First-principles data

MgZn₂Ga₈ (C2/m, no. 12)
functional: r2SCAN
width of hyperbolic range: 0.00 eV
mean interband ε2 from 800 to 2500 nm: 109